Calculated properties

| compound | symmetry | functional | result |
|---|---|---|---|
| CaBiO3 | R-3 | r²SCAN | principal EFG component Vzz at the Ca site 1.38 ×10²¹ V/m²; EFG asymmetry (Ca) 0.00; Ca quadrupolar coupling constant CQ (absolute value) 1.36 MHz; highest Ca NQR frequency 0.291 MHz; principal EFG component Vzz at the Bi site 5.79 ×10²¹ V/m²; EFG asymmetry (Bi) 0.00 |
| Mg1 O6 V2 | P21 | r²SCAN | vanadium 3d occupation number per atom 2.9; mean energy of the filled vanadium 3d states measured from the valence band edge -4.02 eV; oxygen 2p occupation number per atom 4.8; mean energy of the filled oxygen 2p states measured from the valence band edge -3.05 eV |
| Pt2 Y1 Zn9 | I41/amd | r²SCAN | plasma frequency 3.14 eV; root mean square (RMS) electron velocity on the Fermi surface 3.75 ×10⁵ m/s; ρ0 × λ 21.0 ×10⁻¹⁶ Ω m²; lowest plasma frequency ωp 2.78 eV; maximum plasma energy ħω_p 3.30 eV; product of resistivity and electron mean free path along the most favourable axis 19.9 ×10⁻¹⁶ Ω m² |
| Mn2 Se6 Tl3 Zr1 | C2/m | r2SCAN+rVV10 | nearest-neighbour Mn–Se distance 2.68 angstrom; nearest-neighbour Zr–Se distance 2.70 angstrom; nearest-neighbour Tl–Se distance 3.20 angstrom |
| Br6 Ga1 In1 Rb2 | Fm-3m | r2SCAN+rVV10 | splitting of the top two valence bands 1.63 eV |
| BaBeS2 | Ama2 | r2SCAN shifted to the HSE06 gap | refractive index in the long-wavelength limit 2.14; ε_inf 4.59; index of refraction n for 589 nm light 2.22; long-wavelength birefringence 0.052; Δn(589 nm) 0.058; reciprocal dispersive power 20 |
| Cr1 O6 Sb1 Sn1 | P-31c | r2SCAN+U shifted to the HSE06 gap | refractive index at 589 nm (E ⊥ c) 2.12; refractive index nc at 589 nm 2.01 |
| Ca2Au3Al4Ge | P-4m2 | r²SCAN | product of resistivity and electron mean free path along the least favourable axis 28.1 ×10⁻¹⁶ Ω m² |
| Ti2IrZn | Cmcm | r²SCAN | E_f -0.59 eV atom⁻¹ |
| Au2 Ba1 S3 Se1 Si1 | P1 | r2SCAN+rVV10 | bulk modulus divided by modulus of rigidity 3.09; compressional wave velocity 2.95 km s⁻¹; vt 1.40 km s⁻¹; Debye velocity 1.58 km s⁻¹; θ_Debye 161 K; κph,min 0.38 W/m-K |
| Bi2 Cl1 Er1 O4 | P4/mmm | r²SCAN | bulk modulus divided by modulus of rigidity 1.86; compressional wave velocity 3.98 km s⁻¹; vt 2.23 km s⁻¹; Debye velocity 2.48 km s⁻¹; θ_Debye 290 K; κph,min 0.72 W/m-K |
| In1 Mo1 O6 Sr2 | P21/c | r2SCAN+U | average partial charge on strontium by Bader partitioning 1.63 e; average partial charge on indium by Bader partitioning 1.98 e; average partial charge on molybdenum by Bader partitioning 2.65 e; average partial charge on oxygen by Bader partitioning -1.31 e |
| ordered Sr3Sb1.5P0.5 | P21/c | r2SCAN+rVV10 | hole effective mass at 7° from the c axis 1.2 m0; effective hole mass parallel to b 2.9 m0; hole effective mass at 7° from the a* axis 4.3 m0 |
| B4 H16 Np1 | P42/nmc | HSE | calculated minimum direct band gap 3.86 eV |
| Cl6 Dy1 Rb3 | P21/c | r2SCAN+rVV10 | average volume per atom 33.0 Å3/atom |
| HgZnS2 | I-42d | r²SCAN | average volume per atom 22.5 Å3/atom |